First-principles data

ordered CdSe0.75S0.25 [P-43m] | Stillinger-Weber (force field) | volume per atom: 27 Å³ per atom
ordered PtS0.5SeTe0.5 [Pm], neutral platinum vacancy (V_Pt) (next to 2 S, 3 Se and 1 Te), 24-atom cell, μ_i = μ_i(pure element) | rev-vdW-DF2 (remark: doubtful: it includes the strain energy of another functional's geometry) | E_f: 1.6 eV
ScAlN2 [Pmmn], (010) surface, 6.5 Å film | r²SCAN | ionization potential: 4.1 eV
GeCSi2O8 [P3] | GGA-PBE (remark: doubtful) | mean bond length at the Ge site for 4-fold coordination: 1.776 Å
CuSb2GaTe5 [P3m1] | PBE+D3(BJ) | mean density of states in a window of roughly ±0.4 eV centred on E_F: 0.351 states/eV per atom
CoPtSi4 [R-3m] | MACE-MPA-0 (machine-learned potential) | lowest zone-center optical phonon frequency (negative if imaginary): 77.43 cm-1
GeBiSbTe4, free-standing 2D crystal | HSE (remark: doubtful) | ionization potential: 5.4 eV
Ta3Ge5Si [C2], hafnium dopant on a tantalum site (Hf_Ta) (next to 7 Ge and 3 Si), 1 of 9 replaced | GGA-PBEsol | mean density of states in a window of roughly ±0.4 eV centred on E_F: 0.307 states/eV per atom
beta-germanium(IV) nitride, (0001) surface plane, film thickness 6.2 Å | HSE06@PBE | calculated band gap E_g: 2.2 eV
HfTa2C3 [Immm] | r²SCAN (remark: doubtful: it includes the strain energy of another functional's geometry) | TaC–HfC mixing energy (Fm-3m endmembers as reference): -33.31 meV per atom
Ge3Sn [P3m1], As substituting for Ge (next to 1 Ge and 3 Sn), 1 in 27 | GGA-PBEsol | ΔE_sub: 0.0 eV
claudetite (diarsenic trioxide), free-standing 2D crystal, 1-layer | HSE06@PBE | ionization potential: 6.9 eV